r²SCAN with half a core hole gives an O atom (neighbours Zn at 1.96 Å (which has 4 O), Zn at 2.02 Å (4 O), Zn at 2.03 Å (4 O), In at 2.13 Å (5 O)) in amorphous In-Zn oxide (In:Zn = 1:3) (defect-free, quenched sample 1, 1 eV broadening, energy scale calibrated to ZnO's measured peak) (remark: such values missed their lab check; a learned potential made the glass) an O K-edge absorption onset at a cross section of 0.25 Mb of 531.41 eV, a spectral centroid Ec of the oxygen K-edge absorption in the range 528 to 548 eV of 538.86 eV, a photon energy of the 1st of 3 absorption maxima at the oxygen K edge of 533.9 eV, an O K-edge XAS peak position (peak 2 of 3) of 535.8 eV and an O K-edge absorption peak energy (3rd of 3 peaks) of 545.5 eV.